compound; space group; system; functional; remark; result
orthorhombic BaHf4N6; Cmcm, no. 63; -; derived from a search for surface states (r²SCAN); -; fraction of the bulk semilocal band gap retained at the surface 65 %
orthorhombic Fe5Ni6Ga; Immm, no. 71; -; DFT (r2SCAN); -; "density 8.56 g/cm3; decomposition energy ΔEd (compound minus competing phases) 16 meV atom⁻¹; cohesive energy per atom 4.65 eV per atom; DOS at the Fermi level 0.56 per eV per atom"
rhombohedral MgPtO3; R3c, no. 161; -; hybrid DFT (HSE06); -; calculated lowest direct bandgap 2.82 eV
triclinic Ti2Ta4Nb5; P-1, no. 2; (012) slab; DFT (r2SCAN); -; γ_surf 2.37 J/m^2
pyrochlore Bi2Os2O7; -; -; DFT (r2SCAN); -; net magnetic moment μ 0.00 μ_B/atom
Sr3PtZn2; Pnma; -; DFT (r2SCAN); -; net magnetic moment μ 0.00 μ_B/atom
hexagonal PrZnGe; P63/mmc, no. 194; (10-14) slab; RPBE; on (10−14), N next to Pr, H to Ge and Pr; "RPBE energy barrier for dissociative chemisorption of NH3(g) 0.36 eV; dissociation barrier of adsorbed NH3 (RPBE) 1.04 eV; DFT-RPBE transition state energy for dissociative chemisorption of NH3 0.362 eV; final-state energy EFS for NH3 dissociation (adjacent fragments, RPBE) -0.74 eV"
Hf3ZrN4; P63/mmc; interstitial Cl; DFT (r2SCAN); -; ΔM_tot of the cell on adding one Cl atom 0.00 μB
monoclinic Mg6AuIn3; P21/m, no. 11; (100) slab; DFT (r2SCAN); -; γ_surf 0.70 J/m^2
In7SbSe20; P1; -; r²SCAN+rVV10; -; formation energy from the elements -0.39 eV per atom
monoclinic sodium tetrachloroindate; C2/m, no. 12; -; r²SCAN+rVV10; -; B0 17 GPa
rhombohedral platinum monoboride; R-3m, no. 166; Ga(i) center; DFT (r2SCAN); -; "binding energy of a single interstitial Ga atom -0.98 eV; relaxation volume of one Ga interstitial 22.2 Å3; ΔM_tot of the cell on adding one Ga atom 0.00 μB"
triclinic CaCrP2O7; P-1, no. 2; -; r²SCAN+U; -; "G 37 GPa; elastic modulus (E) 93 GPa"
orthorhombic Cs2MgTe2; Ibam, no. 72; -; the study of doping limits (r²SCAN, against HSE06's band edges); -; VBM-referenced Fermi energy at the hole-doping limit -0.06 eV
monoclinic Ga2AlAsTe3; Cm, no. 8; (010) slab; r²SCAN+rVV10; a learned potential puts a cut that couldn't be used 0.11 J/m² lower; "ionization potential (semilocal DFT) 5.38 eV; semilocal EA 4.51 eV"
α-germanium monoselenide; Pnma, no. 62; -; the study of doping limits (r²SCAN+rVV10, against HSE06's band edges); -; n-type doping limit below the conduction band minimum 0.45 eV